Within DFT (r2SCAN), cubic SrPdSi (P2_13) is found to have a density of 5.31 g/cm³, an energy above competing phases of -59 meV/atom, a cohesive energy of 4.33 eV/atom and a states at Fermi level of 0.20 per eV per atom. trigonal MnInO2(BO3) (P3) was studied in r²SCAN+U, where its density equals 5.41 g/cm³ and its energy above competing phases equals 30 meV/atom. MgScN (P3m1) was studied in DFT (r2SCAN), where its density equals 3.05 g/cm³, its energy above competing phases equals 16 meV/atom, its cohesive energy equals 4.95 eV/atom and its states at Fermi level equals 0.14 per eV per atom. Within r²SCAN+rVV10, Ag5TiS4 (P-1) is found to have a density of 6.31 g/cm³, an energy above competing phases of 51 meV/atom, a cohesive energy of 3.77 eV/atom and a states at Fermi level of 0.24 per eV per atom. Within DFT (r2SCAN), rhombohedral Ti3Ru3OsSb2 (R3m) is found to have a density of 9.95 g/cm³, an energy above competing phases of 41 meV/atom and a cohesive energy of 5.77 eV/atom. monoclinic Sn2SiTe6 (P2_1/c) was studied in r²SCAN+rVV10, where its density equals 5.65 g/cm³, its energy above competing phases equals 40 meV/atom, its cohesive energy equals 3.11 eV/atom and its states at Fermi level equals 0.26 per eV per atom. Experiment gives CrSBr (Pmmn) a density of 4.099 g/cm³ (single crystal, 294 K, X-ray density, single-crystal X-ray diffraction). trigonal CrSBr (P-3m1) was studied in r²SCAN+rVV10, where its density equals 4.27 g/cm³ and its cohesive energy equals 3.79 eV/atom. Within r²SCAN+rVV10, monoclinic AlTiSe3 (P2_1/m) is found to have a density of 4.75 g/cm³, an energy above competing phases of 38 meV/atom, a cohesive energy of 4.50 eV/atom and a states at Fermi level of 0.29 per eV per atom. Within r²SCAN+U, CaSmNiFeO6 (P21) is found to have a density of 6.12 g/cm³ and an energy above competing phases of -2 meV/atom. triclinic Sc2TaS5 (P-1) was studied in r²SCAN+rVV10, where its density equals 4.37 g/cm³, its energy above competing phases equals 71 meV/atom, its cohesive energy equals 5.79 eV/atom and its states at Fermi level equals 0.24 per eV per atom. Within r²SCAN+rVV10, monoclinic Ni2Sb2Te5 (C2/m) is found to have a density of 7.24 g/cm³, an energy above competing phases of 82 meV/atom, a cohesive energy of 3.23 eV/atom and a states at Fermi level of 0.53 per eV per atom. Within r²SCAN+U, SrMnVO5 (C2/c) is found to have a density of 4.37 g/cm³ and an energy above competing phases of 7 meV/atom. monoclinic LuAg3Br6 (P2/m) was studied in r²SCAN+rVV10, where its density equals 5.82 g/cm³, its energy above competing phases equals 31 meV/atom and its cohesive energy equals 3.35 eV/atom. In the lab, CdF2 (Fm-3m) shows a density of 6.33 g/cm³ (298 K) and a cohesive energy of 229.8 kcal/mol, or 3.322 eV per atom. Within DFT (r2SCAN), CdF2 (P42/mnm) is found to have a density of 5.46 g/cm³ and a cohesive energy of 3.39 eV/atom. monoclinic Sr3In2N4 (C2/c) (no spin) was studied in DFT (r2SCAN), where its density equals 5.69 g/cm³ and its cohesive energy equals 3.79 eV/atom. monoclinic Ta2CoZn (C2/m) (no spin) was studied in DFT (r2SCAN), where its density equals 13.87 g/cm³, its cohesive energy equals 5.60 eV/atom and its states at Fermi level equals 0.91 per eV per atom.